Computed values

Crystal & Symmetry & Functional & Atomic volume [A^3/atom] \\
\hline
IrSi2 & P-62m & DFT (PBEsol) & 13.6 \\